r²SCAN+rVV10//rev-vdW-DF2 predicts that the reaction MoH2Cp2* + H* → MoHCp2* + H2* on Mo(110) precovered with 4.6 H per nm² (1.75 nm² of surface per periodic cell) (remark: the same calculation in rev-vdW-DF2 missed its lab check on clean surfaces' barriers; only an estimate, as no saddle converged) has an activation barrier from the separately adsorbed reactants of 2.55 eV.